At the SevenNet-0 (machine-learned potential) level, HfMo2Ti2S5Se5 [Cm] (remark: doubtful: it includes the strain energy of another functional's geometry) shows an excess enthalpy over a mechanical mixture of Cm Hf3Ti2S5Se5 and Cm Mo3Ti2S5Se5 of 31.56 meV/atom.